First-principles data

Ni(EtCp)2 adsorbed on Ni/Si-terminated NiSi(111) / r2SCAN+rVV10//rev-vdW-DF2 (remark: the same calculation in rev-vdW-DF2 missed its lab check) / energy of adsorption (negative = exothermic) -2.03 eV / formation energy referenced to solid Ni and gas-phase CH4 and H2 14.60 eV
trimethyl(pyrrolidino)silane adsorbed on 4H-SiC(0001), with one OH on each top Si atom, undissociated, 1.02 molecules/nm² / HSE06-D3//r2SCAN+rVV10 (remark: not checked against measurements; an idealized termination) / adsorption energy, defined as E(adsorbate/surface) − E(surface) − E(free adsorbate) -0.69 eV
HCl adsorbed on Si-terminated C54-TiSi2(111) precovered with 8.8 Si per nm², 1.36 nm² cell / RPBE//rev-vdW-DF2 (remark: the same calculation in rev-vdW-DF2 missed its lab check on clean surfaces) / energy of adsorption (negative = exothermic) 0.04 eV / ΔΔE_ads vs. clean surface (positive = weaker binding) 0.01 eV
NH2 adsorbed on dehydrated a-SiO2 with strained, exposed Si sites and a free OH density of 1.4 nm⁻², undissociated, 0.69 molecules/nm² / r2SCAN+rVV10 (remark: this method missed its lab check; one small patch, and a learned potential made the glass; the surface is metastable, as it has a lower form) / adsorption energy, defined as E(adsorbate/surface) − E(surface) − E(free adsorbate) -1.50 eV
CH2CHCCH_ads on molybdenum (110) / optB88-vdW//rev-vdW-DF2 (remark: the same calculation in rev-vdW-DF2 missed its lab check) / energy of adsorption (negative = exothermic) -4.64 eV / formation energy (reference species: CH4(g), H2(g)) 2.16 eV
HCN adsorbed on Ru(10-15) / RPBE//rev-vdW-DF2 (remark: the same calculation in rev-vdW-DF2 missed its lab check) / energy of adsorption (negative = exothermic) -1.76 eV / ΔE_f (vs. CH4(g), NH3(g), H2(g)) 1.44 eV
acetylacetone (enol) adsorbed on bare Ge(100), with buckled dimers (p(2×2)), coverage 0.78 per nm², intact / r2SCAN+rVV10 (remark: this method missed its lab check) / adsorption energy, defined as E(adsorbate/surface) − E(surface) − E(free adsorbate) -1.25 eV
AlMe2(OiPr) adsorbed on hydroxylated hexagonal La2O3(0001), with 10.0 OH per nm², coverage 0.83 per nm², intact / HSE06-D3//r2SCAN+rVV10 (remark: not checked against measurements; one of several forms of this termination; counts from the monomer, though the vapour can be largely dimers; the surface is metastable, as it has a lower form) / adsorption energy, defined as E(adsorbate/surface) − E(surface) − E(free adsorbate) -3.14 eV
NHNH adsorbed on Ni(111) / r2SCAN+rVV10//rev-vdW-DF2 (remark: the same calculation in rev-vdW-DF2 missed its lab check) / energy of adsorption (negative = exothermic) -2.29 eV / formation energy (reference species: NH3(g), H2(g)) 1.29 eV
Al(N(CH3)2)3 on the Al termination of RuAl(100) / optB88-vdW//rev-vdW-DF2 (remark: the same calculation in rev-vdW-DF2 missed its lab check) / energy of adsorption (negative = exothermic) -3.05 eV / energy of formation from Al(s), CH4(g), NH3(g) and H2(g) 1.57 eV
Ga(NMe2)3 adsorbed on hydroxylated wurtzite ZnO(10-10), with 3.0 terminal OH, 3.0 bridging OH and 3.0 H2O per nm², undissociated, 0.75 molecules/nm² / RPBE-D3//r2SCAN+rVV10 (remark: not checked against measurements; counts from the monomer, though the vapour can be largely dimers; at best metastable, as a reacted form is lower in r2SCAN+rVV10; a bond of the surface opens) / adsorption energy, defined as E(adsorbate/surface) − E(surface) − E(free adsorbate) -1.57 eV
tricarbonyl(1,3-cyclohexadiene)ruthenium adsorbed on Si(100)-(2×1), with one H on each dimer atom, coverage 0.85 per nm², intact / ωB97M-V//r2SCAN+rVV10 (remark: not checked against measurements) / adsorption energy, defined as E(adsorbate/surface) − E(surface) − E(free adsorbate) -0.58 eV
hydroxylated monoclinic HfO2(-111) (2.3 terminal OH and 2.3 bridging OH per nm²) with adsorbed CH4, undissociated, 0.76 molecules/nm² / RPA@PBEsol//r2SCAN+rVV10 (remark: not checked against measurements) / adsorption energy, defined as E(adsorbate/surface) − E(surface) − E(free adsorbate) -0.19 eV
acetic acid on the clean TiN(100) surface, undissociated, 0.86 molecules/nm² / rev-vdW-DF2 (remark: the same calculation in r2SCAN+rVV10 missed its lab check) / adsorption energy, defined as E(adsorbate/surface) − E(surface) − E(free adsorbate) -1.05 eV
Rh(acac)(CO)2 adsorbed on Rh(111) precovered with 3.8 NH per nm², 1.57 nm² cell, acac: acetylacetonate / rev-vdW-DF2 (remark: this method missed its lab check on clean surfaces) / energy of adsorption (negative = exothermic) -2.84 eV / ΔΔE_ads vs. clean surface (positive = weaker binding) 0.44 eV
PEt3 adsorbed on hydroxylated α-Al2O3(0001), with 15.3 bridging OH per nm², undissociated, 0.73 molecules/nm² / HSE06-D3//r2SCAN+rVV10 (remark: not checked against measurements) / adsorption energy, defined as E(adsorbate/surface) − E(surface) − E(free adsorbate) -0.88 eV
MgCp2 adsorbed on AlN(0001), with NH2 on three in four of the top Al atoms and NH3 on the rest, undissociated, 1.00 molecules/nm² / r2SCAN+rVV10 (remark: not checked against measurements; the slab has an unscreened polarization field) / adsorption energy, defined as E(adsorbate/surface) − E(surface) − E(free adsorbate) -0.52 eV
H2O on H-terminated diamond(100)-(2×1), one H per dimer atom, undissociated, 0.99 molecules/nm² / r2SCAN+rVV10 (remark: not checked against measurements) / adsorption energy, defined as E(adsorbate/surface) − E(surface) − E(free adsorbate) -0.15 eV
WF6 adsorbed on fluorinated monoclinic ZrO2(-111), with 18.0 F per nm², coverage 0.75 per nm², intact / rev-vdW-DF2//r2SCAN+rVV10 (remark: not checked against measurements; the surface is metastable, as it has a lower form) / adsorption energy, defined as E(adsorbate/surface) − E(surface) − E(free adsorbate) -0.28 eV
C2H2 adsorbed on Al-terminated Al3Ta(110) / RPBE//rev-vdW-DF2 (remark: the same calculation in rev-vdW-DF2 missed its lab check) / energy of adsorption (negative = exothermic) -1.16 eV / formation energy (reference species: CH4(g), H2(g)) 3.37 eV
Cu(hfac)2 adsorbed on Al-terminated θ-CuAl2(001) precovered with 15.9 Al per nm², 1.83 nm² cell, hfac: hexafluoroacetylacetonate / RPBE//rev-vdW-DF2 (remark: the same calculation in rev-vdW-DF2 missed its lab check on clean surfaces; it may split as it lands) / energy of adsorption (negative = exothermic) -2.34 eV
HF adsorbed on GaAs(100)-(2×2), ending in As dimers with one H each, coverage 0.78 per nm², intact / HSE06-D3//r2SCAN+rVV10 (remark: not checked against measurements) / adsorption energy, defined as E(adsorbate/surface) − E(surface) − E(free adsorbate) -0.28 eV
BF3 adsorbate on the clean (110) surface of tantalum, undissociated, 0.81 molecules/nm² / vdW-DF2 (remark: the same calculation in r2SCAN+rVV10 missed its lab check) / adsorption energy, defined as E(adsorbate/surface) − E(surface) − E(free adsorbate) -0.44 eV
N2 adsorbed on Ir(111) already carrying 7.8 NH adsorbates per square nanometre, simulation cell of 1.03 nm² in the surface plane / optB88-vdW//rev-vdW-DF2 (remark: the same calculation in rev-vdW-DF2 missed its lab check on clean surfaces; the layer rearranges into a higher form than its reference, and a lower one may exist) / energy of adsorption (negative = exothermic) -0.41 eV / ΔΔE_ads vs. clean surface (positive = weaker binding) 0.19 eV